{"formula": "HfSiC2", "sg": "#160", "xc": "RPA@r2SCAN", "E_f [eV/atom]": -0.1}
{"formula": "ditungsten nitride (W2N)", "sg": "#59", "xc": "HSE06", "volume per atom [A^3/atom]": 12}
{"formula": "ordered Zr1.5Ti1.5Te2", "sg": "#38", "case": "+1% uniaxial strain along [100]", "xc": "r2SCAN+D3(BJ)", "calculated energy gap [eV]": 0.0}
{"formula": "TiNbZr2Si4", "sg": "#6", "xc": "PBEsol", "E_f [eV/atom]": -0.9}